{"formula": "V2MoO8", "sg": "Cmm2", "case": "+2% uniaxial strain along [001]", "xc": "r²SCAN", "calculated Eg [eV]": 1.36}
{"formula": "InGa2Bi3", "sg": "I-4m2, No. 119", "case": "at the lattice parameters of InGa2Sb3", "xc": "HSE", "calculated Eg [eV]": 0.00}